GGA-PBEsol run on Ge3TaTiV (Imm2) finished: formation energy = -0.15 eV/atom